First-principles data

monoclinic Mn4Pd3Co2 (space group C2/m, No. 12) / PBEsol / volumetric mass density 9.352 g/cc / average distance from each atom to its closest neighbor 2.445 Å / unit-cell parameter a 10.72 Å / unit-cell parameter b 3.800 Å / cell length c 5.936 Å / lattice angle β of the conventional cell 105.3 deg
Mg2GeO4 (space group I-42d) / PBEsol / volumetric mass density 3.638 g/cc / average distance from each atom to its closest neighbor 1.826 Å / unit-cell parameter a 7.109 Å / cell length c 6.692 Å / average nearest-neighbor distance at the 4-coordinate Mg site 1.978 Å; vs measured: Mg2GeO4 (orthorhombic, Pnma): density 4.02 g/cm³